First-principles data

Calculations on sulfur at the oxygen position (site 2 of 2) in ScAlO$_{3}$ perovskite (Pnma, No. 62) (substitution level 1/24) with DD-RSH-CAM yield a theoretical largest spacing between adjacent energy levels near the Fermi level of 7.304 eV and a theoretical HOMO-LUMO energy gap ΔE$_{HL}$ of 7.304 eV. Calculations on InPd4BiSb2 (Imm2) with GGA-PBEsol yield a heat of formation of -0.42 eV per atom. With PBEsol+DMFT, we obtain for vanadium at the titanium position (site 1 of 3) in tetragonal ordered Hf$_{0.5}$Ti$_{1.5}$CN (P4mm, No. 99) (substitution level 1/12) a max. long-lived d moment (PM state) of 0.930 Bohr magnetons and a maximum instantaneous local moment of a d shell of 1.979 Bohr magnetons. With rev-vdW-DF2, we obtain for Te substituting for S (site 1 of 3) in Zn2SSe (Cm) (1 in 9) (remark: doubtful: it includes the strain energy of another functional's geometry) a substitutional energy of 1.14 eV.